Calculated properties

With PW6B95-D3(BJ)//ωB97X-D3(BJ), we obtain for gaseous Mo(SiCl3)I3 (remark: the singlet is spin-contaminated, so the true gap may be twice this) an energy of the singlet relative to the triplet of 30.5 kJ/mol.
With ωB97M-V//ωB97X-D3(BJ), we obtain for gaseous Mo(OOH)I3 (remark: the singlet is spin-contaminated, so the true gap may be twice this) an energy of the singlet relative to the triplet of 33.4 kJ/mol.
Calculations on gaseous CoO(CH2CHCH2)(CO)2 with r²SCAN-D4//ωB97X-D3(BJ) (remark: the singlet is spin-contaminated, so the true gap may be twice this; a species has a lower, rearranged form) yield an energy of the singlet relative to the triplet of 37.1 kJ/mol.
Calculations on gaseous Mo(CH3O)I3 with r²SCAN-D4//ωB97X-D3(BJ) (remark: the singlet is spin-contaminated, so the true gap may be twice this) yield an energy of the singlet relative to the triplet of 37.6 kJ/mol.
Calculations on gaseous Mo(NH2NH)CpCl2 with ωB97M-V//ωB97X-D3(BJ) yield an energy of the singlet relative to the triplet of 22.4 kJ/mol.
With PW6B95-D3(BJ)//ωB97X-D3(BJ), we obtain for gaseous Re(OOH)Cl4 (remark: the singlet is spin-contaminated, so the true gap may be twice this; strong spin-orbit coupling is left out) an energy of the singlet relative to the triplet of 27.9 kJ/mol.